Simulation summary

formula, symmetry, system, functional, remark, result, measured
orthorhombic ScMoO4, Pbcn, -, r2SCANh, -, calculated electronic band gap 1.12 eV, -
Rb2BaCl6, P-1, -, r2SCAN+rVV10, -, average volume per atom 31.0 Å3/atom, -
Ni2TiSn, Fm-3m, (110) surface, PET-MAD, -, MLIP molecular adsorption energy of H2O (MLIP-relaxed structures) -0.92 eV, -
tetragonal GaAlN2, I-42d, -, r2SCAN+rVV10, -, shear modulus 121 GPa; modulus of elasticity 304 GPa, -
orthorhombic MgGa2SiN4, Pmn21, "(110) surface plane, against: InP", r2SCAN+rVV10, about 0.6 eV more on a face of like energy, semilocal ionization energy 5.55 eV; electron affinity at the semilocal level 2.13 eV, -
orthorhombic ditungsten carbide, -, -, PBEsol, -, total magnetic moment per atom 0.00 Bohr magnetons per atom, -
tetragonal PbSi3, P-4m2, -, r2SCAN+rVV10, with most of the surface rearranged, elongation of the equilibrium morphology 1; equilibrium morphology flatness 1.09; relative area of the most exposed facet family in the Wulff construction 57 %; area-weighted mean surface energy from the Wulff construction 0.83 J/m^2; E_form (5 nm NP) 0.454 eV/atom; ECS sphericity 0.95, -
MgCdTeSe, R3m, -, HSEsol, -, formation enthalpy -0.92 eV/atom, -
orthorhombic Sc6MgRu5, Immm, (011) surface plane, r2SCAN, -, work function φ 3.33 eV, -
orthorhombic Sc3Te, Cmcm, (112) surface plane, PBEsol, -, E_surf 1.14 J/m^2, -
orthorhombic Ba2CdTe3, Pnma, -, "the study of doping limits (r2SCAN, against HSE06's band edges)", -, CBM energy minus n-type Fermi-level pinning energy 0.33 eV; p-type pinning energy relative to the VBM -0.26 eV, -
orthorhombic Ba3Sn5, Cmcm, (111) surface plane, the study of adsorption in HSE06 (starting from r2SCAN's structures), -, H adsorption energy (HSE06) -0.085 eV; adsorption energy E_ads of CO calculated with the HSE06 hybrid functional -0.32 eV; HSE06 adsorption energy difference E_ads(H) − E_ads(CO) 0.24 eV, -
PrTiSbO6, P312, -, r2SCAN, -, average volume per atom 13.4 Å3/atom, -
hexagonal Sc3SiN2, P63/mmc, -, r2SCAN, -, average volume per atom 13.8 Å3/atom, -
tetragonal Ca5Pd2Bi, I4/mcm, (001) surface plane, r2SCAN, "on the Bi side of (001), with the saddle 0.48 eV below the gas", energy barrier for dissociating gaseous H2S on the surface (r²SCAN) 0.00 eV, -
triclinic Cu2ZnSnSe3S, P1, -, HSE06, -, calculated smallest valence-to-conduction band separation at the same k-point 0.91 eV, "Cu2ZnSn(S0.25Se0.75)4 (alloy, kesterite, I-4): optical gap 1.1 eV (film, solar cell absorber, S/(S+Se) ratio by EDS, external quantum efficiency)"
monoclinic Sc2Ti2O7, C2/m, -, "derived from HSE06, and from the study of self-trapping (r2SCAN, with the carrier's self-interaction removed), with any spin-orbit correction", -, "calculated electron polaron level relative to the valence band maximum, with any spin-orbit correction to E_g 4.12 eV", -
monoclinic Pd7Se2, P21/c, (10-4) surface plane, the study of adsorption in HSE06+D4 (starting from r2SCAN's structures), -, energy change on oxygen adsorption using the HSE06 hybrid functional with Grimme's D4 dispersion 2.15 eV, -
orthorhombic ScZr2Sb, Cmcm, -, r2SCAN+rVV10, -, shear modulus 43 GPa; modulus of elasticity 110 GPa, -
triclinic Ba2Sb2O7, P-1, -, "derived from HSE06, and from the study of self-trapping (r2SCAN, with the carrier's self-interaction removed)", -, calculated E_g − STH level depth 0.97 eV, -
double perovskite Ba2NiMoO6, Fm-3m, -, r2SCAN+U+rVV10, -, calculated smallest valence-to-conduction band separation at the same k-point 2.84 eV, -
CaPdTeO6, P-31c, -, r2SCANh, -, average volume per atom 12.8 Å3/atom, -
monoclinic Hf4InN, P2/m, dilute Mo impurity, r2SCAN, -, solution energy of Mo 0.63 eV; Mo solution enthalpy at saturation 1.03 eV; Mo solute misfit volume ΔV -5.2 Å³, -
orthorhombic BaZnSnS4, Fdd2, -, HSE06, -, calculated smallest valence-to-conduction band separation at the same k-point 3.40 eV; calculated band-gap energy (incl. SOC) 3.38 eV, band gap 3.25 eV (orthorhombic)